Calculations on InGaO₂ (Ima2) with DFT-r2SCAN yield a magnetization M of 0.00 Bohr magnetons per atom. With DFT-r2SCAN, we obtain for Tm₃GaN (Pm3̄m) (remark: 4f moments left out) a magnetization M of 0.00 Bohr magnetons per atom. With DFT-r2SCAN, we obtain for Cs2PdAg2 (R-3m) (remark: the magnetic order is undecided) a magnetization M of 0.06 Bohr magnetons per atom. Calculations on Tc₃Al₂ (P4/nmm) with DFT-r2SCAN yield a magnetization M of 0.00 Bohr magnetons per atom.